When MnCoPt₂ (P4/mmm) is calculated with r2SCAN, the permittivity at 633 nm (ε1) is -0.55 and the permittivity at 633 nm (ε2) is 31.

We ran r2SCAN on CaCuZnGa₂ (I-4m2) and found that its permittivity at 633 nm (ε1) is -7.3 and its permittivity at 633 nm (ε2) is 14.

We ran r2SCAN on CaLaAgAl (F-43m) and found that its permittivity at 633 nm (ε1) is -0.65 and its permittivity at 633 nm (ε2) is 20.

We ran r2SCAN on TiNb₃Mo₄ (Pmmm) and found that its permittivity at 633 nm (ε1) is -3.5 and its permittivity at 633 nm (ε2) is 20.

When RhAuSn₄ (Pbam) is calculated with r2SCAN, the permittivity at 633 nm (ε1) is -3.4 and the permittivity at 633 nm (ε2) is 30.

We ran r2SCAN on RhPtZnAl (P4mm) and found that its permittivity at 633 nm (ε1) is -2.9 and its permittivity at 633 nm (ε2) is 15.

We ran r2SCAN on Ti₂CuN (Cmcm) and found that its permittivity at 633 nm (ε1) is -0.30 and its permittivity at 633 nm (ε2) is 19.

We ran r2SCAN+rVV10 on BaLa3Te4 (Cmmm) and found that its permittivity at 633 nm (ε1) is 0.58 and its permittivity at 633 nm (ε2) is 2.9.

We ran r2SCAN on Fe2RhCu (I4/mmm) and found that its permittivity at 633 nm (ε1) is -6.9 and its permittivity at 633 nm (ε2) is 23.

When Pd₆InSb₂ (P-62m) is calculated with r2SCAN, the permittivity at 633 nm (ε1) is -7.8 and the permittivity at 633 nm (ε2) is 18.

We ran r2SCAN on Ca₃Rh₄Ga₄ (I-43m) and found that its permittivity at 633 nm (ε1) is -6.8 and its permittivity at 633 nm (ε2) is 18.

We ran r2SCAN on BaSrPd₁₀ (Pmmm) and found that its permittivity at 633 nm (ε1) is -8.1 and its permittivity at 633 nm (ε2) is 17.

When SrMgPd₂Ga₄ (R-3m) is calculated with r2SCAN, the permittivity at 633 nm (ε1) is -3.4 and the permittivity at 633 nm (ε2) is 13.

When BaZn2Ga3 (P6/mmm) is calculated with r2SCAN, the permittivity at 633 nm (ε1) is -10 and the permittivity at 633 nm (ε2) is 21.

When CaGaAl (C2/m) is calculated with r2SCAN, the permittivity at 633 nm (ε1) is 7.2 and the permittivity at 633 nm (ε2) is 29.

When RhIrPt (P3m1) is calculated with r2SCAN, the permittivity at 633 nm (ε1) is -28 and the permittivity at 633 nm (ε2) is 29.

We ran r2SCAN on Ti8C3Sb2N3 (P-3m1) and found that its permittivity at 633 nm (ε1) is -7.9 and its permittivity at 633 nm (ε2) is 19.

When Cr₂MnSi (Immm) is calculated with r2SCAN, the permittivity at 633 nm (ε1) is 16 and the permittivity at 633 nm (ε2) is 33.

We ran r2SCAN on AgIn (P-6m2) and found that its permittivity at 633 nm (ε1) is -26 and its permittivity at 633 nm (ε2) is 20.

We ran r2SCAN on MgZn₁₇In (R3m) and found that its permittivity at 633 nm (ε1) is -34 and its permittivity at 633 nm (ε2) is 27.

When Ca₁₀Bi₄O₃ (I4/mmm) is calculated with r2SCAN+rVV10, the permittivity at 633 nm (ε1) is 5.7 and the permittivity at 633 nm (ε2) is 0.69.

When Y2IrIn (P4/mmm) is calculated with r2SCAN, the permittivity at 633 nm (ε1) is -1.8 and the permittivity at 633 nm (ε2) is 14.

When YRhCuSi₂ (I-4m2) is calculated with r2SCAN, the permittivity at 633 nm (ε1) is -4.5 and the permittivity at 633 nm (ε2) is 10.

We ran r2SCAN on Tb₂MgPd₂ (P4/mbm) and found that its permittivity at 633 nm (ε1) is -5.2 and its permittivity at 633 nm (ε2) is 13.

We ran r2SCAN on Pd₃Pt₄In (C2/m) and found that its permittivity at 633 nm (ε1) is -16 and its permittivity at 633 nm (ε2) is 21.

We ran r2SCAN on Zr₃TiCu₂ (P4/mmm) and found that its permittivity at 633 nm (ε1) is -6.2 and its permittivity at 633 nm (ε2) is 19.

We ran r2SCAN on Ni₆BP₂ (P-62m) and found that its permittivity at 633 nm (ε1) is 5.5 and its permittivity at 633 nm (ε2) is 23.

When LaHfPt2Al (I-4m2) is calculated with r2SCAN, the permittivity at 633 nm (ε1) is -4.6 and the permittivity at 633 nm (ε2) is 14.

When Sr2Ir3 (Cmce) is calculated with r2SCAN, the permittivity at 633 nm (ε1) is -0.44 and the permittivity at 633 nm (ε2) is 19.

We ran r2SCAN on Th₂B₂C₃ (Pnnm) and found that its permittivity at 633 nm (ε1) is 10 and its permittivity at 633 nm (ε2) is 9.6.

We ran r2SCAN on V5P2N (Pbam) and found that its permittivity at 633 nm (ε1) is -1.9 and its permittivity at 633 nm (ε2) is 28.

When Mg3Pd12Cu (P4/mmm) is calculated with r2SCAN, the permittivity at 633 nm (ε1) is -9.0 and the permittivity at 633 nm (ε2) is 16.